interstitial N in the Pt(111) subsurface, least tightly bound of 2 adsorbed N per cell (4.2 per nm²), incorporated at its most favorable site 2.15 to 4.3 Å into the slab, with the others kept on the surface
functional: rev-vdW-DF2
remark: this method missed its lab check on pure metals; reference state: metastable, as a structure with two adatoms bonded lies lower
energy relative to the N adatom: 1.11 eV

interstitially dissolved N in the subsurface region of NiSi(111) terminated by Ni and Si, axes b < a < c, the most weakly bound atom of an adsorbed layer of 5.2 N atoms/nm² (4 per cell), with the others left on the surface, most stable site 2.15 to 4.3 Å deep
functional: RPBE on rescaled rev-vdW-DF2 geometries
remark: the same calculation in rev-vdW-DF2 missed its lab check on pure metals; the layer reconstructs the surface, and other reconstructions may be lower
energy relative to the N adatom: 2.27 eV

subsurface interstitial N under the Si-terminated C54-TiSi2(111) surface, axes a < b < c, the most weakly bound atom of an adsorbed layer of 4.4 N atoms/nm² (3 per cell), with the others left on the surface, most stable site up to 2.15 Å deep
functional: rev-vdW-DF2
remark: this method missed its lab check on pure metals; the clean surface is partly reconstructed
energy relative to the N adatom: 1.02 eV